Computed values

When Ti3Co2Cu [P4/mmm, no. 123] is calculated with LDA (VWN), the density of states N(E) averaged over approximately EF ± 0.2 eV is 1.216 states/eV per atom.
We ran PBEsol on PdCuAuIn [Pmmm, no. 47] (under 1.5 GPa) and found that its density of states N(E) averaged over approximately EF ± 0.2 eV is 0.357 states/eV per atom and its average Fermi velocity is 7.718 10⁵ m/s.